Calculated properties

[DFT-r2SCAN] monoclinic Cu4Pd2Y3 (C2/m): electronic DOS at the Fermi energy = 0.62 per eV per atom
[DFT-r2SCAN] Be (Im-3m): electronic DOS at the Fermi energy = 0.11 per eV per atom
[DFT-r2SCAN] C14 Laves phase TiFe2 (P63/mmc): electronic DOS at the Fermi energy = 0.51 per eV per atom
[DFT-r2SCAN] tetragonal Pd2ZrSc (P4/mmm): electronic DOS at the Fermi energy = 0.88 per eV per atom